Computed values

crystal  space group  system  functional  result
(100) Co4Pd3 surface  Immm  6.5 Å thin film  PBEsol  calculated band gap 0.00 eV
(11-20) CoNiCu2 surface  P-6m2  6.2 Å thin film  r²SCAN  average nearest-neighbor distance ⟨dNN⟩ 2.389 Å; distance between the top and bottom atomic planes of the slab 4.888 Å; minimum interatomic distance 2.332 Å
HfTi2CrC4  C2/m  -  PBEsol  bulk modulus K 253 GPa
BaPtAuBiSb  P21/m  -  PBEsol  Debye characteristic temperature from elastic data 175.5 K